At the DD-r²SCAN level, the complex formed by a Mg atom occupying a Si lattice site and a H interstitial in 4H-silicon carbide (in its lowest form at each charge) (remark: not checked against measurements) shows a P_min (q = 0), lowest principal value of the elastic dipole tensor Pij (P > 0 for expansion) of 10.2 eV, an intermediate eigenvalue of the elastic dipole tensor in charge state 0 (positive for lattice expansion) of 14.3 eV and a highest principal component of the elastic dipole tensor, P_max (charge state 0, positive for expansion of the host) of 19.0 eV. At the HSE level, the complex formed by an Al atom occupying an In lattice site and a Mo atom occupying an In lattice site in bixbyite indium oxide (charge +1, spin 1, on the In site with 6 O at a mean 2.18 Å and the In site with 6 O at a mean 2.19 Å, about C1 symmetry, nucleus: In with 6 O at 2.13 to 2.26 Å, 3.39 Å from the atom with the most spin) shows a ¹¹⁵In nuclear quadrupole coupling constant of 134 MHz, an asymmetry parameter η of 0.76, a N↑ − N↓ in the atom's Voronoi cell of 0.009 electrons, a Ns↑ − Ns↓ in the atom's PAW sphere of 0.008 electrons and a l = 1 component of the spin population in the atom's PAW sphere of 0.003 electrons. According to LAK on r²SCAN geometries, InAlP2 (P-4m2) with a substitutional Si concentration of 6.8×10²⁰/cm³ (6.25% of In lattice sites) (ordered alloy, periodic array of neutral dopants, at the undoped r2SCAN lattice, no spin-orbit coupling) (remark: the same calculation in HSE06 missed its lab check) has a m*_opt (undoped host, rigid bands, same electron concentration) of 0.462 m₀ and an unscreened free-carrier plasma energy from rigid filling of the undoped host's conduction bands to the same electron concentration of 1.43 eV. According to r²SCAN+rVV10, the etch step (*O)2SiF2 + HF(g) + NH3(g) → (*O)SiF3 + *OH + NH3(g) (HF breaking the Si-O back bond, with NH3 as the proton's relay; once the site has reacted with 2 HF) on bare α-quartz SiO2(0001) closed by siloxane bridges (1.44 nm² cell) (remark: the saddle covers only a later part of the step; charges from the smooth valence density) has an atoms-in-molecules charge on the reacting silicon atom in the transition structure of 3.28 e, an atoms-in-molecules charge on the reacting oxygen atom in the transition structure of -1.51 e, an atoms-in-molecules charge on the reacting fluorine atom in the transition structure of -0.84 e and an atoms-in-molecules charge on the reacting nitrogen atom in the transition structure of -1.24 e. According to ωB97M-V/C-PCM//B3LYP-D4, the aqueous cleavage of the Mo-O bond of MoO2(OH)-OMoO2OH (a cluster model of MoO3) by acid hydrolysis with H3O⁺ (6 further explicit waters, etchant at 1 mol/L, hydrolysis) (remark: this method missed its lab check; the metal has fewer neighbors than in many solids, so may react far more easily than its film; the metal may hold too few waters; ωB97M-V's barriers on metals are below measured ones; forms with a further bridge, which can be much lower, were left out) has a maximum Gibbs energy rise from the reactants or any minimum to a later transition state at 25 °C of 47.1 kJ/mol and a per-bond log10 TST rate (rate in s⁻¹) for 1 M etchant at T = 25 °C of 4.5. At the B3LYP-D4/C-PCM level, the transition state in the aqueous cleavage of the Sn-O bond of Sn(OH)3-OGa(OH)2(H2O) (a cluster model of an oxide of In, Ga, Zn or Sn, such as IGZO or ITO) by acid hydrolysis with H3O⁺ (3 further explicit waters, etchant at 1 mol/L, hydrolysis; at this point: Sn-O breaks) shows an interatomic distance r(Sn-O) for the bond to the departing group of 3.067 Å and an imaginary frequency (absolute value) of 85 cm^-1. At the PBEsol on HSE06 geometries level, S on Ge's site next to interstitial O in diamond-cubic Ge [Fd-3m] (at the measured lattice, charge +1, spin 1/2, about C1 symmetry) shows a net spin magnetization summed over all Ge sites of 0.93 electrons, a net spin magnetization summed over all O sites of 0.01 electrons and a net spin magnetization summed over all S sites of 0.06 electrons. According to HSE, O on N's site next to Si on B's site in h-BN [P63/mmc] (at the measured lattice, charge -1, spin 1/2, about C1 symmetry, nucleus: O with 2 B at 1.39 to 1.40 Å, part of the defect, 2.37 Å from the atom with the most spin) (remark: this charge is never the stable one) has a l = 1 component of the spin population in the atom's PAW sphere of 0.041 electrons. At the PBEsol on HSE06 geometries level, a Mn atom occupying a Mg lattice site in magnesium oxide (MgO) (charge +2, spin 3/2, about Oh symmetry) shows a net spin magnetization summed over all Mg sites of 0.03 electrons, a net spin magnetization summed over all Mn sites of 2.74 electrons and a net spin magnetization summed over all O sites of 0.23 electrons. According to LAK + Landauer transport, the Σ7 (41-50)[0001] symmetric tilt grain boundary in hcp Hf (remark: the same calculation in r2SCAN missed its lab check; may include another fault beside the boundary; a lower structure may exist; may depend on the cell's size; the boundary is a wide layer) has a RA product of 4.70 fΩ m², a mean probability of electron backscattering at the interface of 70.4 % and an area-normalised Landauer conductance, G/A of 0.1498 ×10¹⁵ S/m². At the LAK with a full core hole on r²SCAN geometries level, an O atom (neighbours Zn at 1.90 Å (which has 4 O), Zn at 1.93 Å (4 O), Zn at 1.98 Å (4 O), Zn at 2.08 Å (4 O)) in a-GaZnO (Ga:Zn = 1:2) (defect-free, quenched sample 7, rearranged to a lower form, 1 eV broadening, energy scale calibrated to ZnO's measured peak) (remark: such values missed their lab check; a learned potential made the glass) shows an oxygen K-edge XAS onset (0.25 Mb cross-section threshold) of 531.82 eV, an O K-edge XAS centroid (528–548 eV) of 538.80 eV, a location of the 1st of 4 maxima in the O K-edge absorption cross-section of 534.4 eV, a photon energy of O K-edge absorption peak 2 of 4 of 537.5 eV, an E_peak (O K-edge absorption, peak 3 of 4) of 544.4 eV and an O K-edge XAS peak position (4th of 4 peaks) of 547.1 eV. At the r²SCAN+rVV10 level, the band of the N-H stretch of NH bonded to three Ti (12 modes per cell) on TiN(111), with a full layer of NH in the places of the next N (0.9 nm² cell) (remark: not checked against measurements; an idealized termination) shows an IR intensity per cell with the field normal to the surface of 5.4 km/mol. According to r²SCAN, Y interstitial in a-W2N (relaxed from the largest voids, mean over sites) (remark: this method missed its lab check; a learned potential made the glass; a lower path may be missing; an estimate, as the glass settled further at some sites; single hops understate the barrier to diffusion) has a solution energy at the transition state of the lowest-barrier hop (bulk Y reference) of 1.01 eV. At the optB88-vdW//rev-vdW-DF2 level, the reaction SiHCl3* → SiHCl2* + Cl* on Si-terminated NiSi2(111) precovered with 8.7 Cl per nm² (1.15 nm² cell) (remark: the same calculation in rev-vdW-DF2 missed its lab check on clean surfaces' barriers; the barrier may be too high, as the path starts above the reactants' lowest state; the surface itself rearranges; the layer rearranges into a higher form than its reference, and a lower one may exist; it binds differently on the clean surface) shows a transition-state destabilisation relative to the clean surface, both energies referenced to the gas (positive = less stable) of 2.46 eV. According to r²SCAN, N vacancy near the amorphous Al2O3/amorphous Si3N4 interface (3.1 Å into the amorphous Si3N4 from interface 2, at a site bonded to 3 Si) (remark: one site in one model; one charge is only metastable; the glass itself may hold the carrier; not converged with the cell's size; the same calculation in HSE06 missed its lab check) has a (+3/+1) charge transition level above the VBM of amorphous Si3N4 of -0.42 eV. At the detailed balance with unit sticking on rev-vdW-DF2 level, H2O adsorbed on Ir(100) (remark: this method missed its lab check on binding energies) shows a base-10 logarithm of the desorption rate constant in s⁻¹ at 200 °C of 9.5, a base-10 logarithm of the desorption rate constant in s⁻¹ at 300 °C of 10.3 and a base-10 logarithm of the desorption rate constant in s⁻¹ at 400 °C of 10.9. At the r²SCAN+rVV10 level, Ir/Mo(100) (single adatom) (remark: this method missed its lab check on metal adatoms; the slab's magnetism may be an artefact) shows an adatom binding energy relative to the free atom (negative = bound) of -7.807 eV. According to one-shot HSE06 on r²SCAN+rVV10 orbitals and geometries, a free-standing (101) film of 8 cation layers cut from polar orthorhombic (Pca21) ZrO2 (polar axis c, with 1 × (O²⁻ added on the positive face and O²⁻ taken off on the negative face) per 37 Å² cell) (remark: not checked against measurements; includes the effect of the field from its faces' net charge; the bare film is only metastable) has a ΔE per added surface charge pair vs. the bare slab (ΔE < 0 is favorable) of -0.361 eV. At the HSE06 + one-dimensional multiphonon theory level, Se on O's site in beta-Ga2O3 [C2/m] (on the O site with 4 Ga neighbours at a mean 2.01 Å, net spin 0 μB at charge +4 and 1 μB at charge +3, in a metastable form at charge +3) (remark: it has rearranged away from the named sites; one charge is never the lowest (negative U); an unsure charge correction; from an extrapolated curve; other routes probably dominate; such values missed their lab check badly, and real capture can be far faster) shows an electron trapping cross-section at 300 K, direct multiphonon mechanism, trap charge +4 before capture of 1.8e-16 cm², an electron trapping cross-section at 150 K, direct multiphonon mechanism, trap charge +4 before capture of 4e-16 cm², an electron trapping cross-section at 450 K, direct multiphonon mechanism, trap charge +4 before capture of 1e-16 cm², an electron capture coefficient Cn at 300 K by direct multiphonon capture, initial charge state +4 of 3.9e-09 cm³/s and an apparent activation energy for thermally activated electron capture, from σn(T) near 300 K, capture at charge +4 of -0.03 eV. According to r²SCAN+rVV10, InP (110) surface, bare before adsorption, with 24.5 × 10¹⁴ O atoms/cm² adsorbed (1.47 nm² cell) (remark: a rebuilt layer, which a real surface needn't reach) has a mean Bader charge before modification of surface P bonded to 4 O of the added atoms of -0.87 e and a post-modification mean Bader charge of surface P bound to 4 added O of 3.88 e. According to HSE, a regular Si-Si bond near the interface of SiO2 on relaxed Si0.25Ge0.75(001) (0.4 Å into the Si0.25Ge0.75 from interface 1, at a site bonded to 1 Ge + 1 O + 2 Si) (remark: one site in one model; shallow levels aren't counted) has an equilibrium defect charge state across the full band gap of Si0.25Ge0.75 of 0.00 e. At the binary-encounter-Bethe (BEB) theory on G0W0 levels//ωB97X-D3(BJ) level, gaseous In(NH2)2 (name: diamidoindium) (remark: this method missed its lab check) shows a peak value of the total electron ionisation cross-section Q_ion of 10.6 Å². According to r²SCAN+rVV10, P solute at the Mo(110)∥BLG coincidence-lattice interface (one solute atom per 1.12 nm², matched at 16:22 surface cells, rotated by 6.2°, graphene strained by -0.1% and -2.6%) (remark: not checked against measurements; an idealized interface, with no sites tried inside the graphene) has a ΔE_seg for the most stable segregation site, bulk Mo substitutional reference (negative = attractive) of -1.96 eV. According to transition-state theory on ωB97M-V//r²SCAN+rVV10, the reaction GeCl2(g) + H* → GeHCl2* (insertion in a surface bond) at a surface Si atom on H-covered Si(111) (1.15 nm² cell) (remark: not checked against measurements) has a base-10 logarithm of the rate constant (s⁻¹) at 800 °C, with the adsorbed state as the initial state of 6.4 and a base-10 logarithm of the rate constant (s⁻¹) at 1000 °C, with the adsorbed state as the initial state of 7.3.